Ca2Cu2Ag [P4/mbm, #127]; r2SCAN; electric field gradient Vzz at Ca 1.66 ×10²¹ V/m²; Ca-site field-gradient asymmetry parameter 0.37; absolute value of the nuclear quadrupole coupling constant of calcium 1.64 MHz; highest zero-field quadrupole resonance frequency of the Ca nuclei 0.347 MHz; electric field gradient Vzz at Cu 4.11 ×10²¹ V/m²; Cu-site field-gradient asymmetry parameter 0.00
AgZnFeF6 [P-31c, #163]; r²SCAN+U; electric field gradient Vzz at Ag -0.35 ×10²¹ V/m²; Ag-site field-gradient asymmetry parameter 0.09; electric field gradient Vzz at Zn 1.64 ×10²¹ V/m²; Zn-site field-gradient asymmetry parameter 0.00; absolute value of the nuclear quadrupole coupling constant of zinc 4.85 MHz; highest zero-field quadrupole resonance frequency of the Zn nuclei 1.45 MHz
Cs3K2NpO6 [C2/m, #12]; r2SCAN; electric field gradient Vzz at K 3.59 ×10²¹ V/m²; K-site field-gradient asymmetry parameter 0.17; absolute value of the nuclear quadrupole coupling constant of potassium 5.23 MHz; highest zero-field quadrupole resonance frequency of the K nuclei 2.63 MHz; electric field gradient Vzz at Np -4.27 ×10²¹ V/m²; Np-site field-gradient asymmetry parameter 0.33
NaTlCeF6 [P-31c, #163]; r2SCAN; electric field gradient Vzz at Na 0.30 ×10²¹ V/m²; Na-site field-gradient asymmetry parameter 0.00; absolute value of the nuclear quadrupole coupling constant of sodium 0.762 MHz; highest zero-field quadrupole resonance frequency of the Na nuclei 0.381 MHz; electric field gradient Vzz at Tl -0.54 ×10²¹ V/m²; Tl-site field-gradient asymmetry parameter 0.00
monoclinic WO2 [P21/c, #14]; r²SCAN+U; electric field gradient Vzz at W -22.2 ×10²¹ V/m²; W-site field-gradient asymmetry parameter 0.77
Ti3Fe3Ge2Si [P-62m, #189]; r2SCAN; electric field gradient Vzz at Ge 2.67 ×10²¹ V/m²; Ge-site field-gradient asymmetry parameter 0.14; absolute value of the nuclear quadrupole coupling constant of germanium 12.7 MHz; highest zero-field quadrupole resonance frequency of the Ge nuclei 2.11 MHz; electric field gradient Vzz at Si -0.35 ×10²¹ V/m²; Si-site field-gradient asymmetry parameter 0.24
Ca3MgZn3 [C2/m, #12]; r2SCAN; electric field gradient Vzz at Mg -0.54 ×10²¹ V/m²; Mg-site field-gradient asymmetry parameter 0.19; absolute value of the nuclear quadrupole coupling constant of magnesium 2.61 MHz; highest zero-field quadrupole resonance frequency of the Mg nuclei 0.777 MHz
C22H12N2 [P21/c]; r²SCAN+rVV10; electric field gradient Vzz at N -9.75 ×10²¹ V/m²; N-site field-gradient asymmetry parameter 0.29; absolute value of the nuclear quadrupole coupling constant of nitrogen 4.82 MHz; highest zero-field quadrupole resonance frequency of the N nuclei 3.97 MHz
BeC4O4·4H2O [Cmcm, #63]; r²SCAN+rVV10; electric field gradient Vzz at Be 0.063 ×10²¹ V/m²; Be-site field-gradient asymmetry parameter 0.94; absolute value of the nuclear quadrupole coupling constant of beryllium 0.081 MHz; highest zero-field quadrupole resonance frequency of the Be nuclei 0.046 MHz
Y2Mg2Fe [I4/mmm, #139]; r2SCAN; electric field gradient Vzz at Y 0.56 ×10²¹ V/m²; Y-site field-gradient asymmetry parameter 0.00; electric field gradient Vzz at Mg -0.36 ×10²¹ V/m²; Mg-site field-gradient asymmetry parameter 0.00; absolute value of the nuclear quadrupole coupling constant of magnesium 1.75 MHz; highest zero-field quadrupole resonance frequency of the Mg nuclei 0.524 MHz
CrVO4-type VPO4 [Cmcm, #63]; r²SCAN+U; electric field gradient Vzz at V 8.38 ×10²¹ V/m²; V-site field-gradient asymmetry parameter 0.34; absolute value of the nuclear quadrupole coupling constant of vanadium 10.5 MHz; highest zero-field quadrupole resonance frequency of the V nuclei 2.23 MHz; electric field gradient Vzz at P -1.06 ×10²¹ V/m²; P-site field-gradient asymmetry parameter 0.98
RbBi3S5 [Pnma, #62]; r²SCAN+rVV10; electric field gradient Vzz at Rb -5.51 ×10²¹ V/m²; Rb-site field-gradient asymmetry parameter 0.43; absolute value of the nuclear quadrupole coupling constant of rubidium 17.8 MHz; highest zero-field quadrupole resonance frequency of the Rb nuclei 9.15 MHz
K4RuO5 [C2, #5]; r2SCAN; electric field gradient Vzz at Ru -25.8 ×10²¹ V/m²; Ru-site field-gradient asymmetry parameter 0.50; absolute value of the nuclear quadrupole coupling constant of ruthenium 287 MHz; highest zero-field quadrupole resonance frequency of the Ru nuclei 82.3 MHz
K3Tl3CdI8 [R-3m]; r²SCAN+rVV10; electric field gradient Vzz at Cd -0.155 ×10²¹ V/m²; Cd-site field-gradient asymmetry parameter 0.00
Ca2AgOsO6 [R3, #146]; r2SCAN; electric field gradient Vzz at Ag 7.55 ×10²¹ V/m²; Ag-site field-gradient asymmetry parameter 0.00
C14H12N2O6Zn [C2/c, #15]; r²SCAN+rVV10; electric field gradient Vzz at N -10.8 ×10²¹ V/m²; N-site field-gradient asymmetry parameter 0.37; absolute value of the nuclear quadrupole coupling constant of nitrogen 5.36 MHz; highest zero-field quadrupole resonance frequency of the N nuclei 4.51 MHz; electric field gradient Vzz at Zn 8.05 ×10²¹ V/m²; Zn-site field-gradient asymmetry parameter 0.06